First-principles data

At the DFT-LDA level, Sc3ZnAl3Si2 (P-62m) shows a density of states within about 0.2 eV of the Fermi level of 0.533 states/eV per atom.

According to DFT (PBEsol), Na2CaSiSe4 (I-42m) has an energy of formation of -1.1 eV/atom.